Computed values

compound  system  theory  remark  result
(110)-oriented Mo surface carrying 50% of a monolayer of O in threefold hollows with 2×1 ordering  reaction HfCl4 → HfCl3* + Cl* (dissociative adsorption), 1.12 nm² surface cell  r2SCAN+rVV10  not checked against measurements  ΔE_rxn from the separated reactants to the product, at the most favourable site found -2.98 eV
elementary step *RuO(Me-amd) → *Ru(Me-amd) + *O over Ru(10-15)  Me-amd: N,N'-dimethylacetamidinate  RPBE//rev-vdW-DF2  this method puts whole depositions too far uphill  reaction energy with each species adsorbed separately -0.66 eV